Calculated properties

formula & case & theory & remark & calculated mean energy of the minority-spin In p level in the gap (above the valence band edge) [eV] & calculated bottom of the minority-spin In p level in the gap (above the valence band edge) [eV] & calculated top of the minority-spin In p level in the gap (above the valence band edge) [eV] & filling of the minority-spin In p level in the gap [%] & share on In of the minority-spin In p level in the gap [%] \\
\hline
diamond:In (Fd-3m host, 1.56% In occupancy of the C sites, 2.8×10²¹ dopants per cm³) & periodically doped with neutral impurities, r2SCAN cell parameters from before doping, excluding SOC & TASK on r²SCAN geometries & not checked against measurements; its carriers are neither clearly free nor bound; the valence band edge is ill-defined & 0.53 & 0.11 & 0.94 & 92 & 27 \\